Simulation summary

1. Rb2PbCd2Se4 (space group C2/m), at 2 GPa: TASK median energy of the optical transitions 5.927 eV